zirconium niobium aluminum carbide (ZrNb2AlC2) [P63/mmc], substrate: Ti(0001)
functional: r2SCAN
epitaxial strain on Ti(0001) (best simple match): 7.8 %
misfit strain for the best symmetry-preserving match to Ti(0001): 6.5 %
misfit strain ε on Ti(0001) (optimal simple match with symmetry preserved): 7.8 %
smallest commensurate supercell area on Ti(0001) with at most 2% strain: 142 Å²